Calculated properties

Calculations on L12 Cu3Ag (Pm-3m) with MS2 yield a volume per atom of 12.7 Å³/atom.
With PET-OMat-S (machine-learned potential), we obtain for AlScGa (P63/mmc) a lowest optical-branch frequency at the BZ center (negative for an imaginary mode) of 55.52 cm-1.
With LDA, we obtain for MgCd2Zn3S6 (P3m1) a volume per atom of 20.9 Å³/atom.
Calculations on LaAgCdAs2 (P3m1) with HSEsol yield a calculated direct band gap of 0.976 eV.